First-principles data

Task: estimate the PET-OMat-S (machine-learned potential) result for TlAsH4 (C2, monoclinic) (remark: without LO-TO splitting).
Answer: maximum zone-center phonon frequency (no LO-TO splitting) 2035 cm^-1

Task: estimate the DFT (PBEsol) result for Mg5Ag6Al (Immm, orthorhombic) (remark: without LO-TO splitting).
Answer: maximum zone-center phonon frequency (no LO-TO splitting) 263 cm^-1

Task: estimate the PET-MAD-S 1.6+D3(BJ) (machine-learned potential) result for C2H6Cl2SO (P21, monoclinic) (2 GPa) (remark: without LO-TO splitting).
Answer: maximum zone-center phonon frequency (no LO-TO splitting) 3213 cm^-1

Q: What does DFT (PBEsol) give for U2Ta (P6/mmm, hexagonal) (remark: without LO-TO splitting)?
A: The maximum zone-center phonon frequency (no LO-TO splitting) is 153 cm^-1.

Q: What does MACE-MPA-0 (machine-learned potential) give for Pt2PdNi3 (P2/m) (remark: without LO-TO splitting)?
A: The maximum zone-center phonon frequency (no LO-TO splitting) is 236 cm^-1.

Task: estimate the PET-MAD-S 1.6 (machine-learned potential) result for Al6PAs2Sb3 (Cm, monoclinic) (remark: without LO-TO splitting).
Answer: maximum zone-center phonon frequency (no LO-TO splitting) 389 cm^-1

Task: estimate the PET-OMat-S (machine-learned potential) result for hR24-WB3 (R-3m, rhombohedral) (remark: without LO-TO splitting).
Answer: maximum zone-center phonon frequency (no LO-TO splitting) 987 cm^-1

Q: What does PET-MAD-S 1.6 (machine-learned potential) give for Cu4HF3 (Pm-3m) (remark: without LO-TO splitting)?
A: The maximum zone-center phonon frequency (no LO-TO splitting) is 287 cm^-1.

Task: estimate the PET-OMat-S+D3(BJ) (machine-learned potential) result for Os4Si3Ge3 (C222, orthorhombic) (remark: without LO-TO splitting).
Answer: maximum zone-center phonon frequency (no LO-TO splitting) 503 cm^-1

Task: estimate the DFT (PBEsol) result for Fe6Ga2N (Fm-3m, cubic) (remark: without LO-TO splitting).
Answer: maximum zone-center phonon frequency (no LO-TO splitting) 448 cm^-1

Task: estimate the HSE06 hybrid DFT result for CaLaAlSn (Amm2, orthorhombic) (remark: without LO-TO splitting).
Answer: maximum zone-center phonon frequency (no LO-TO splitting) 251 cm^-1

Task: estimate the SevenNet-l3i5 (machine-learned potential) result for La3Fe2Sn7 (Cmmm, orthorhombic) (remark: without LO-TO splitting).
Answer: maximum zone-center phonon frequency (no LO-TO splitting) 225 cm^-1

Task: estimate the DFT (PBEsol) result for GeHgS2 (P3m1, trigonal) (remark: without LO-TO splitting).
Answer: maximum zone-center phonon frequency (no LO-TO splitting) 393 cm^-1

Task: estimate the PET-OMat-S (machine-learned potential) result for HfMnRhFe (F-43m, cubic) (remark: without LO-TO splitting).
Answer: maximum zone-center phonon frequency (no LO-TO splitting) 193 cm^-1

Q: What does DFT (PBEsol) give for Ni7SnAl4 (P-3m1) (remark: without LO-TO splitting)?
A: The maximum zone-center phonon frequency (no LO-TO splitting) is 385 cm^-1.

Q: What does rVV10 give for C7H10O5 (P21, monoclinic) (1.5 GPa) (remark: without LO-TO splitting)?
A: The maximum zone-center phonon frequency (no LO-TO splitting) is 3149 cm^-1.